Computed values

## aluminum (Fm-3m, No. 225), unsupported 3.91-nm-thick nanosheet with (111) faces, made, 17 monolayers
RPBE on rescaled r2SCAN geometries results
remark: not checked against measurements
energy ΔE above the bulk crystalline phase (T = 0 K): 0.039 eV per atom
(E − E_bulk)/A at 0 K (A the nominal surface area): 0.74 J m-2

## gold (Fm-3m, No. 225), unsupported 1.91-nm-thick nanosheet with (111) faces, made, 8 monolayers
PBEsol on rescaled r2SCAN geometries results
remark: not checked against measurements
energy ΔE above the bulk crystalline phase (T = 0 K): 0.111 eV per atom
(E − E_bulk)/A at 0 K (A the nominal surface area): 0.98 J m-2

## nickel monosilicide (Pnma, No. 62), unsupported 0.51-nm-thick nanosheet with (100) faces, made, 8-atomic-layer slab, Si-terminated on both sides, unrelaxed spacing of 0.87 Å to the subsurface Ni layer
RPBE on rescaled r2SCAN geometries results
remark: not checked against measurements
energy ΔE above the bulk crystalline phase (T = 0 K): 0.554 eV per atom
(E − E_bulk)/A at 0 K (A the nominal surface area): 1.85 J m-2

## tungsten disilicide (I4/mmm, No. 139), free-standing [100] nanowire (d = 1.06 nm), 21-atom W7Si14 repeat unit
RPBE on rescaled r2SCAN geometries results
remark: not checked against measurements
energy ΔE above the bulk crystalline phase (T = 0 K): 0.731 eV per atom
(E − E_bulk)/A at 0 K (A the nominal surface area): 2.26 J m-2

## tungsten (Im-3m, No. 229), unsupported 0.22-nm-thick nanosheet with (110) faces, made, number of atomic layers N = 1
PBEsol on rescaled r2SCAN geometries results
remark: not checked against measurements
energy ΔE above the bulk crystalline phase (T = 0 K): 3.568 eV per atom
(E − E_bulk)/A at 0 K (A the nominal surface area): 4.06 J m-2

## osmium (P63/mmc, No. 194), unsupported 0.69-nm-thick nanosheet with (11-20) faces, made, 5 monolayers
r2SCAN meta-GGA results
remark: not checked against measurements
energy ΔE above the bulk crystalline phase (T = 0 K): 1.091 eV per atom
(E − E_bulk)/A at 0 K (A the nominal surface area): 4.26 J m-2

## platinum (Fm-3m, No. 225), unsupported 0.68-nm-thick nanosheet with (111) faces, made, 3 monolayers
RPBE on rescaled PBEsol geometries results
remark: not checked against measurements
energy ΔE above the bulk crystalline phase (T = 0 K): 0.382 eV per atom
(E − E_bulk)/A at 0 K (A the nominal surface area): 1.33 J m-2

## NiAl (Pm-3m), free-standing 0.4 nm thick (110) film, 2 atomic layers
PBEsol on rescaled r2SCAN geometries results
remark: not checked against measurements
energy ΔE above the bulk crystalline phase (T = 0 K): 0.678 eV per atom
(E − E_bulk)/A at 0 K (A the nominal surface area): 1.87 J m-2

## tungsten carbide (P-6m2, No. 187), unsupported 0.51-nm-thick nanosheet with (10-10) faces, made, 4-atomic-layer slab, asymmetrically terminated, topmost layer C
r2SCAN meta-GGA results
remark: not checked against measurements; magnetic here, unlike the bulk, perhaps spuriously
energy ΔE above the bulk crystalline phase (T = 0 K): 1.018 eV per atom
(E − E_bulk)/A at 0 K (A the nominal surface area): 3.94 J m-2

## Ru (P63/mmc), free-standing 0.61 nm diameter [10-10] nanowire, 10 atoms per repeat
PBEsol on rescaled r2SCAN geometries results
remark: not checked against measurements
energy ΔE above the bulk crystalline phase (T = 0 K): 2.015 eV per atom
(E − E_bulk)/A at 0 K (A the nominal surface area): 3.65 J m-2

## zirconium mononitride (Fm-3m, No. 225), free-standing [110] nanowire (d = 0.81 nm), 14-atom Zr7N7 repeat unit
PBEsol on rescaled r2SCAN geometries results
remark: not checked against measurements
energy ΔE above the bulk crystalline phase (T = 0 K): 0.978 eV per atom
(E − E_bulk)/A at 0 K (A the nominal surface area): 2.69 J m-2

## cobalt monosilicide (P213, No. 198), unsupported 0.76-nm-thick nanosheet with (111) faces, made, asymmetric slab of 12 atomic layers, Co-terminated top surface cut 0.71 Å above the next Si layer
PBEsol on rescaled r2SCAN geometries results
remark: not checked against measurements
energy ΔE above the bulk crystalline phase (T = 0 K): 0.465 eV per atom
(E − E_bulk)/A at 0 K (A the nominal surface area): 2.68 J m-2

## scandium trialuminide (Pm-3m, No. 221), free-standing [110] nanowire (d = 0.78 nm), 16-atom Al12Sc4 repeat unit
r2SCAN meta-GGA results
remark: not checked against measurements; magnetic here, unlike the bulk, perhaps spuriously
energy ΔE above the bulk crystalline phase (T = 0 K): 0.846 eV per atom
(E − E_bulk)/A at 0 K (A the nominal surface area): 1.54 J m-2

## molybdenum phosphide (P-6m2, No. 187), unsupported 0.8-nm-thick nanosheet with (0001) faces, made, 5-atomic-layer slab with two Mo-terminated surfaces
PBEsol on rescaled r2SCAN geometries results
remark: not checked against measurements
energy ΔE above the bulk crystal at T = 0 K with Mo metal as the reservoir for atoms in excess of stoichiometry: 0.799 eV per atom
excess energy per unit nominal surface area at 0 K with metallic molybdenum as the reference for surplus atoms: 3.58 J m-2

## niobium metal (Im-3m, No. 229), unsupported 0.23-nm-thick nanosheet with (110) faces, made, number of atomic layers N = 1
PBEsol on rescaled r2SCAN geometries results
remark: not checked against measurements
energy ΔE above the bulk crystalline phase (T = 0 K): 2.733 eV per atom
(E − E_bulk)/A at 0 K (A the nominal surface area): 2.87 J m-2

## rhodium metal (Fm-3m, No. 225), free-standing [111] nanowire (d = 0.43 nm), 7 atoms per unit cell
RPBE on rescaled r2SCAN geometries results
remark: not checked against measurements
energy ΔE above the bulk crystalline phase (T = 0 K): 1.852 eV per atom
(E − E_bulk)/A at 0 K (A the nominal surface area): 2.27 J m-2